1. LiLaHfTiO6 [F-43m], at 2.5 GPa: PET-MAD-S 1.6 (machine-learned potential) volume 12 Å³ per atom
2. ordered CoGa<sub>0.5</sub>Al<sub>0.5</sub> [P4/mmm], +2% biaxial strain in the (110) plane, other dimensions held: RPBE computed band gap E<sub>g</sub> 0.0 eV
3. TaGeSi [I4mm], on the lattice of MoGeSi: DFT-PBE average DOS within approximately ±0.2 eV of the Fermi level 0.265 states/eV per atom, average Fermi velocity 8.017 10⁵ m/s
4. MoSTe [P-3m1], -3% biaxial strain in the (0001) plane: PBE+D3(BJ) volume 20 Å³ per atom
5. ordered ZnS<sub>0.5</sub>Se<sub>0.5</sub> [F-43m]: Stillinger-Weber (force field) volume 21 Å³ per atom
6. B1 AlN: rSCAN ΔE relative to the WZ phase 176.7 meV/atom
7. 3R-WS<sub>2</sub> [R3m], +2% biaxial strain in the (10-10) plane: optB88-vdW lowest ω<sub>opt</sub>(Γ) (< 0 if imaginary) 282.9 1/cm
8. cubic BaSnO3 [Pm-3m], started as Amm2: DFT-PBEsol heat of formation -2.3 eV atom⁻¹